Simulation summary

Mg-doped polar orthorhombic Hf0.5Zr0.5O2 (Pca2₁) with Mg on 3.12% of cation sites and charge-compensating vacancies on 1.56% of O sites, on a (111) polar-phase template at +2% epitaxial strain, in its own energetically favored orientation, one Zr16Hf15MgO63 quasirandom configuration / r2SCAN+rVV10 / mean Bader charge on Mg atoms 1.77 e / mean Bader charge on Hf atoms 2.73 e / mean Bader charge on Zr atoms 2.69 e / mean Bader charge on O atoms -1.36 e
Mg-doped polar orthorhombic HfO2 (Pca2₁) with Mg on 3.12% of cation sites and charge-compensating vacancies on 1.56% of O sites, (111)-oriented film at -3% biaxial strain, single Hf31MgO63 special quasirandom structure / r2SCAN+rVV10 / mean Bader charge on Mg atoms 1.76 e / mean Bader charge on Hf atoms 2.72 e / mean Bader charge on O atoms -1.37 e
Mg-doped polar orthorhombic HfO2 (Pca2₁) with Mg on 6.25% of cation sites and charge-compensating vacancies on 3.12% of O sites, fully relaxed Hf30Mg2O62 supercell, one special quasi-random structure / r2SCAN+rVV10 / mean Bader charge on Mg atoms 1.77 e / mean Bader charge on Hf atoms 2.72 e / mean Bader charge on O atoms -1.38 e
Mg-doped polar orthorhombic Hf0.5Zr0.5O2 (Pca2₁) with Mg on 6.25% of cation sites and charge-compensating vacancies on 3.12% of O sites, (001)-oriented film at -2% biaxial strain, single Hf15Zr15Mg2O62 special quasirandom structure / r2SCAN+rVV10 / mean Bader charge on Mg atoms 1.76 e / mean Bader charge on Hf atoms 2.72 e / mean Bader charge on Zr atoms 2.68 e / mean Bader charge on O atoms -1.36 e
monoclinic P21/c ZrO2 co-doped with Mg (3.12%) and W (3.12%) on the cation sublattice, fully relaxed Zr30MgWO64 supercell, one special quasi-random structure / r2SCAN+rVV10 / mean Bader charge on Mg atoms 1.78 e / mean Bader charge on Zr atoms 2.68 e / mean Bader charge on W atoms 3.13 e / mean Bader charge on O atoms -1.33 e
P21/c ZrO2 with 6.25% of the cations replaced by Mg, charge-balanced by O vacancies at 3.12% site concentration, on a (001) polar-phase template at 0% epitaxial strain, in its own energetically favored orientation, one Zr30Mg2O62 quasirandom configuration / r2SCAN+rVV10 / mean Bader charge on Mg atoms 1.77 e / mean Bader charge on Zr atoms 2.67 e / mean Bader charge on O atoms -1.35 e
polar orthorhombic (Pca21) ZrO2 with Mg on 3.12% of the cation sites and compensating vacancies on 1.56% of the O sites, clamped to the polar phase's (111) plane at -1% biaxial strain, in its own lowest orientation, one quasi-random Zr31MgO63 cell / r2SCAN+rVV10 / mean Bader charge on Mg atoms 1.77 e / mean Bader charge on Zr atoms 2.69 e / mean Bader charge on O atoms -1.35 e
h-BN-like ZnO with 66.7% Mg substitution on the cation sublattice, layers constrained to be planar, epitaxial constraint: wurtzite-phase (0001), biaxial strain 0%, single quasirandom configuration, Mg32Zn16O48 / r2SCAN+rVV10 / mean Bader charge on Mg atoms 1.73 e / mean Bader charge on Zn atoms 1.29 e / mean Bader charge on O atoms -1.58 e
antipolar o-ZrO2 (Pbca) with 6.25% Mg cation substitution compensated by 3.12% vacancies on the O sublattice, fully relaxed Zr30Mg2O62 supercell, one special quasi-random structure / r2SCAN+rVV10 / mean Bader charge on Mg atoms 1.77 e / mean Bader charge on Zr atoms 2.68 e / mean Bader charge on O atoms -1.35 e
HfO2 in the tetragonal P42/nmc structure with Mg replacing 9.38% of the cations, charge-balanced by vacancies on 4.69% of the O sites, fully relaxed Hf29Mg3O61 supercell, one special quasi-random structure / r2SCAN+rVV10 (remark: the tetragonal cell is distorted, and is tetragonal only on average; nearer to cubic than to tetragonal) / mean Bader charge on Mg atoms 1.77 e / mean Bader charge on Hf atoms 2.73 e / mean Bader charge on O atoms -1.38 e
Mg-doped polar orthorhombic HfO2 (Pca2₁) with Mg on 3.12% of cation sites and charge-compensating vacancies on 1.56% of O sites, fully relaxed Hf31MgO63 supercell, one special quasi-random structure / r2SCAN+rVV10 / mean Bader charge on Mg atoms 1.77 e / mean Bader charge on Hf atoms 2.73 e / mean Bader charge on O atoms -1.37 e